We ran PET-OMat-S (machine-learned potential) on InAl4N4Sb (No. 160) and found that its formation energy from the elements is -0.76 eV atom⁻¹.
We ran RPA@r²SCAN on magnesium potassium zinc fluoride (MgK2ZnF6) (No. 225) and found that its formation energy from the elements is -3.19 eV atom⁻¹.
When indium aluminum arsenide (In5AlAs6) (No. 146) is calculated with GGA-PBEsol, the formation energy from the elements is -0.22 eV atom⁻¹.
We ran GGA-PBEsol on YHfPtPd intermetallic (No. 216) and found that its formation energy from the elements is -0.85 eV atom⁻¹.
We ran r²SCAN on YFe2Ga2C (P4/mmm) and found that its formation energy from the elements is -0.23 eV atom⁻¹.
When calcium copper ruthenium silicide (CaCuRuSi2) (No. 119) is calculated with HSE, the formation energy from the elements is -0.52 eV atom⁻¹.
We ran RPA@r²SCAN on Ti4CoPd (Cmmm) and found that its formation energy from the elements is -0.33 eV atom⁻¹.
When Nb2Pd intermetallic (No. 129) is calculated with GGA-PBEsol, the formation energy from the elements is -0.23 eV atom⁻¹.
We ran mBEEF on Ti3Pt2CoAl3 (P-62m) and found that its formation energy from the elements is -0.89 eV atom⁻¹.
We ran PET-OMat-S (machine-learned potential) on Zr4Ga3Si5 (Cm) and found that its formation energy from the elements is -0.57 eV atom⁻¹.
When ZnGa2S2Te2 (C2) is calculated with HSE, the formation energy from the elements is -0.64 eV atom⁻¹.
When Ti2TaPb intermetallic (No. 123) is calculated with TM, the formation energy from the elements is -0.11 eV atom⁻¹.